Calculated properties

crystal	space group	case	theory	remark	result
Y2O3(111) (bixbyite, clean surface)	-	C atom (in C2H5O; bonded to 2 H, O and C) of reacted EtOH (split into C2H5O (on Y) and H (on O)), coverage = 0.52/nm2	HSE06 ΔSCF on r2SCAN+rVV10 geometries	not checked against measurements; other products may be lower	C 1s core-electron binding-energy shift referenced to the C with 2 H, O and C neighbours in gas-phase EtOH -1.07 eV
the aqueous equilibrium [Cr(C2HO4)(H2O)4]²⁺ ⇌ [Cr(C2O4)(H2O)4]⁺ + H⁺	-	ligand, in any protonation state: oxalate	ωB97M-V/SMD//B3LYP-D4 with no outer waters and a literature proton hydration energy	this method missed its lab check; the method's mean absolute error on like measurements is 4.1 log units	acid dissociation constant (pKa) at 25 °C -11.0; ΔG°_rxn(25 °C) -62.7 kJ mol⁻¹
ZrCl4 + Si2Cl6 → Zr(SiCl3)Cl3 + SiCl4 (silylation, gas phase)	-	-	PBE0-D3(BJ)//ωB97X-D3(BJ)	not checked against measurements	H(TS) − H(separated reactants) at 298 K on the singlet (S = 0) surface 166.5 kJ mol⁻¹
wurtzite GaN	P63mc	Be on Ga's site next to interstitial F, charge 0, C1 symmetry, atom: the defect's F, with 1 N and 1 Be as neighbours	DFT-r2SCAN	-	Einstein wavenumber ν̃_E in the stiffest direction with the remaining atoms held fixed 585 cm-1; single-atom vibrational frequency along the axis of intermediate stiffness with all other atoms frozen 299 cm-1; lowest principal Einstein frequency of the atom with the rest of the lattice held fixed 194 cm-1
amorphous GaZnO_x (Ga/Zn = 1/1)	-	Ga atom (neighbours O at 1.80, 1.85 and 1.87 Å; H at 1.57 Å; nearest metal Zn at 3.00 Å; 1.57 Å from the defect) at an O vacancy holding two H (charge 0; as two H on metals; the missing O was bonded to 2 Ga and 1 Zn; nearest metals Ga at 1.7 Å, Ga at 2.0 Å, Zn at 2.4 Å, Zn at 3.0 Å and Zn at 3.3 Å)	DFT-r2SCAN	not checked against measurements; a learned potential made the glass; with the core hole its sign may differ	initial-state ΔBE(Ga 1s) vs. the Ga mean in the defect-free film -0.33 eV; initial-state gallium 1s core-electron binding energy minus that of the same atom without the defect 0.01 eV
bcc Ta	-	diffusion of the Re_Ta-V_Ta complex, path: the lowest for long-range travel	RPBE	the same calculation in PBEsol missed its lab check	activation volume for migration (positive when the barrier increases with pressure) 1.4 Å3; strain derivative of the migration barrier for biaxial strain in the (110) plane (tensile positive), minimum over orientations -17 meV/%; dE_m/dε for in-plane biaxial strain, (110) plane (ε > 0 in tension, max. over orientations) -15 meV/%; dE_m/dε (uniaxial stress ∥ [100], tensile ε > 0) -4 meV/%
amorphous GaZnO_x (Ga/Zn = 5/1)	-	O atom (bonded to 2 Ga and 1 Zn at 1.85 to 1.99 Å), quenched structure 6, no defects	LAK on r2SCAN geometries	such values missed their lab check; a learned potential made the glass	¹⁷O NMR quadrupolar coupling parameter C_Q 4.72 MHz
gaseous BF(NH3)	-	name: amminefluoroboron	binary-encounter-Bethe (BEB) theory on G0W0 levels//ωB97X-D3(BJ)	not checked against measurements	total cross section for ionization by electron impact at 70 eV 6.30 Å²; total cross section for ionization by electron impact at 100 eV 6.27 Å²; total cross section for ionization by electron impact at 200 eV 5.18 Å²; total cross section for ionization by electron impact at 500 eV 3.15 Å²; total cross section for ionization by electron impact at 1000 eV 1.94 Å²